{"formula": "orthorhombic Ag2SeO4(001) covered by fcc Al(111)", "xc": "r2SCAN+rVV10", "remark": "this method failed a lab check: work of separation", "work of separation W_sep [J/m²]": 4.11}
{"formula": "MAX-phase Ti2AlN(10-10) covered by tetragonal Ti2N(110)", "xc": "r2SCAN+rVV10", "work of separation W_sep [J/m²]": 2.83, "minimum distance across the interface d_min [Å]": 2.21, "work function of Ti2N minus that of Ti2AlN [eV]": -0.37}